Calculated properties

InP, V_{In}-V_{P} complex, charge +1, spin 1/2, about Cs symmetry, nucleus: P with 4 In at 2.56 Å, 4.09 Å from the atom with the most spin, mean of 2 alike
functional: DD-PBE0 on HSE06 geometries
remark: the isotropic part lacks core polarization
³¹P Fermi contact hyperfine constant: 21.9 MHz
b(³¹P) (A∥ = a + 2b): 17.7 MHz

Ru(0001) with 1 ML of H in fcc sites, N atom (in NH; bonded to H, and to 3 Ru of the surface) of reacted atomic N (turned into NH (with H from the slab, on Ru)), coverage 0.99 × 10¹⁴ cm⁻²
functional: PBEsol ΔSCF on r2SCAN+rVV10 geometries
remark: other products may be lower
N 1s binding energy (referenced to the Fermi level, calibrated to one measured line): 397.75 eV

aqueous conversion of [Hf(H3SiO4)2(OH)2(H2O)2] (octahedral, singlet, ligand bound by 2 O, protonated at O ×6) to [Hf(H3SiO4)2(OH)2(H2O)3] (pentagonal bipyramidal, singlet, ligand bound by 2 O, protonated at O ×6), balanced by liquid water; ligand, in any protonation state: silicate
functional: r2SCAN-D4/SMD//B3LYP-D4 with no outer waters
remark: not checked against measurements
Gibbs energy change under standard-state conditions at 25 °C: 22.0 kJ/mol

Ta2N in P-31m, Au migration by the interstitial mechanism
functional: r²SCAN
remark: not checked against measurements
activation energy for migration within the (001) plane: 1.55 eV
barrier to long-range 3D migration: 2.61 eV
transition-state solution energy of Au, highest saddle, vs. elemental bulk Au: 8.87 eV